[r2SCAN+rVV10] niobium boride (Nb3B4) (space group C2/m, monoclinic), Cl-on-B substitution (Cl_B) (9-fold site), 1 out of 20: electronic DOS in a window of about ±0.4 eV centered on the Fermi energy = 0.307 states/eV per atom